Computed values

At the r²SCAN level, orthorhombic Li₂Fe₁₁Pd₃N₄ (lithium iron palladium nitride) (Pmmm) shows a magnetic moment of 1.6 μ_B/atom.
At the r²SCAN level, orthorhombic Ba₃Al₂Ge₃ (barium aluminum germanide) (Fdd2) shows a magnetic moment of 0.0 μ_B/atom.
At the r²SCAN level, tetragonal WMoSi₄ (tungsten molybdenum silicide) (P4/mmm) shows a magnetic moment of 0.0 μ_B/atom.
According to r²SCAN, NbIrAl (Cmcm) has a magnetic moment of 0.0 μ_B/atom.
At the PBE level, orthorhombic Tl₃LaBr₆ (thallium lanthanum bromide) (Pmc2₁) shows a magnetic moment of 0.0 μ_B/atom.
According to r²SCAN, hexagonal ZrOsAs (zirconium osmium arsenide) (P6̄2m) has a magnetic moment of 0.0 μ_B/atom.
According to r²SCAN, Ta5Pt2Ge (I4/mcm) has a magnetic moment of 0.0 μ_B/atom.
At the r²SCAN level, cubic Np₂Ni₂₁B₆ (neptunium nickel boride) (Fm3̄m) (remark: the magnetic order is undecided) shows a magnetic moment of 0.2 μ_B/atom.
According to PBE, tetragonal ZrB₂ (zirconium boride) (I4₁/amd) has a magnetic moment of 0.0 μ_B/atom.
At the r²SCAN level, cubic Sc₂OsPd intermetallic (Fm3̄m) shows a magnetic moment of 0.0 μ_B/atom.
At the PBE level, La3Ta2N6 (I4/mmm) shows a magnetic moment of 0.0 μ_B/atom.
According to r²SCAN, hexagonal Lu₅Bi₃ intermetallic (P6₃/mcm) has a magnetic moment of 0.1 μ_B/atom.
At the r2SCAN+D4 level, triclinic Br4 H4 N2 Se4 (P1̄) shows a magnetic moment of 0.0 μ_B/atom.
At the r²SCAN level, orthorhombic AgCdAs (silver cadmium arsenide) (Pnma) shows a magnetic moment of 0.0 μ_B/atom.
At the PBE level, GdCoSi3 (I4mm) shows a magnetic moment of 0.0 μ_B/atom.
According to r²SCAN, tetragonal SrPd₂Ga₂ intermetallic (I4/mmm) has a magnetic moment of 0.0 μ_B/atom.